- rock-salt InN [Fm-3m], Ga substituting for In, 1 in 16: r2SCAN+rVV10 substitution energy 0.0 eV
- Pt₃ZrSe₅Te₃ [P3m1], S_Se defect (site 5 of 5), on 1 of 15 sublattice sites: TM (remark: doubtful: it includes the strain energy of another functional's geometry) substitution energy -0.3 eV